Calculated properties

| Crystal | Space group | Case | Functional | Formation energy [eV] |
|---|---|---|---|---|
| WS₂ | - | neutral point defect S(W) in a sheet, supercell of 36 atoms, under tungsten-rich conditions | DFT-LDA | 7.48 |
| BiSb3Te6 | Cm | neutral Te vacancy (next to 1 Bi and 2 Sb), 30-atom cell, from the pure elements | r²SCAN+D3(BJ) | 1.63 |
| ordered Ge₀.₂₅Si₀.₇₅ | P3m1, no. 156 | neutral point defect V(Si) (site 6 of 12), supercell of 48 atoms, under silicon-rich conditions | r2SCAN meta-GGA | 3.79 |
| normal spinel SnMg₂O₄ | - | neutral point defect V(Mg), 28-atom cell, μi = μi(pure element) | GGA-PBEsol | 9.38 |